Computed values

| Formula | experiment | Theory | Lattice parameter along the a axis [angstrom] | c [angstrom] |
|---|---|---|---|---|
| chalcopyrite cadmium tin arsenide | a = 6.089, c = 11.925 Å (chalcopyrite, 298 K) | B3LYP | 6.251 | 12.237 |